Crystal & Space group & Case & Theory & Remark & Result \\
\hline
CaF₂ (calcium fluoride) & Fm3̄m, #225 & (110) cleavage, cubic fluorite lattice, fracture between atomic layers initially separated by 1.92 Å, both terminating layers containing calcium and fluorine & DFT-r2SCAN & on a k-mesh that may miss the band edges & computed band gap (at a rigid opening of 1.05 Å) 6.79 eV; computed band gap (at a rigid opening of 1.4 Å) 6.34 eV; computed band gap (at a rigid opening of 1.9 Å) 5.90 eV; computed band gap (at a rigid opening of 2.6 Å) 5.56 eV; computed band gap (at a rigid opening of 3.6 Å) 5.48 eV \\
[Co(C₅H₇O₂)(H₂O)₄]²⁺ complex in water & - & octahedral, quintet, ligand bound by 2 carbonyl O; ligand, in any protonation state: acetylacetonate & B3LYP-D4/C-PCM with 12 explicit outer waters & a ligand is largely a radical, so the oxidation state is only formal & mean bond length from Co to the ligand's carbonyl O 2.074 Å; mean bond length from Co to water 2.115 Å; number of hydrogen bonds donated to the outer waters 8; number of hydrogen bonds accepted from the outer waters 3 \\
the gas-phase reaction Ga(NMe2)3 → Ga(NMe2)2 + NMe2 & - & - & a collision-limit estimate on CCSD(T)//PBE0-D3(BJ) & not checked against measurements & log10 of an upper bound on the high-pressure rate constant in s⁻¹ (200 °C) -14.8; log10 of an upper bound on the high-pressure rate constant in s⁻¹ (300 °C) -8.7; log10 of an upper bound on the high-pressure rate constant in s⁻¹ (400 °C) -4.4 \\
uptake of one H₂O molecule by [Sb(OH)₃](aq) yielding [Sb(OH)₄]⁻(aq) plus H⁺(aq) & - & - & r²SCAN-D4/SMD//B3LYP-D4 with no outer waters and a literature proton hydration energy & the same calculation in ωB97M-V/SMD missed its lab check; the method's mean absolute error on like measurements is 4.0 log units & pKa at 25 °C 15.9 \\
BaMg2Sn2 & P4/nmm & r2SCAN structure & DFT-PBEsol & - & mean Fermi velocity 8.18 ×10⁵ m/s \\
bare Rh(111) slab & - & O atom (bonded to C, and to Rh of the surface; accepting an H bond from O) of intact adsorbed acetylacetone (enol), at a coverage of 1.01/nm² & r²SCAN ΔSCF on r²SCAN+rVV10 geometries & its lab check passed, but had no case like this & core-level O 1s binding energy (from the Fermi level, calibrated to one measured line) 530.34 eV \\
HF-mediated Si–N bond cleavage in the Si(NHSiH₃)₃-NH₂ cluster model of SiN_x in water & - & associative pathway, 3 additional explicit waters, etchant concentration 1 mol/L & DLPNO-CCSD(T)/CBS//B3LYP-D4 plus ωB97M-V/SMD solvation & this method missed its lab check & Gibbs energy of the reactant complex relative to the separated reactants (25 °C) 6.8 kJ/mol; Gibbs energy of the first transition state relative to the separated reactants (Si-F forms, 25 °C) 23.2 kJ/mol; Gibbs energy of the intermediate relative to the separated reactants (adduct, 25 °C) -42.8 kJ/mol; Gibbs energy of the second transition state relative to the separated reactants (Si-N breaks, 25 °C) -20.0 kJ/mol; Gibbs energy of the product complex relative to the separated reactants (25 °C) -44.5 kJ/mol \\
reaction Co(tmeda)Cl2* + H* → Co(tmeda)Cl* + HCl* on Al/Co-terminated CoAl(110) & - & tmeda: tetramethylethylenediamine & rev-vdW-DF2 & this method missed its lab check; only an estimate, as no saddle converged & activation barrier from the separately adsorbed reactants 1.25 eV \\